Simulation summary

Task: estimate the HSE06 result for ordered Sn₂ZnSe₂.₅Te₀.₅ (P3m1).
Answer: calculated band gap 0.6 eV

Task: estimate the LDA result for Cr₆AlSi (P4/mmm) (remark: doubtful).
Answer: calculated band gap 0.0 eV

Q: What does HSE06 give for Cu₂SiSe₃ (Cc) (-0.8% biaxial strain in the (010) plane)?
A: The calculated band gap is 1.5 eV.

Q: What does r2SCAN give for Hf₂ScN (P6₃/mmc) (+1.5% biaxial strain in the (10-10) plane)?
A: The calculated band gap is 0.0 eV.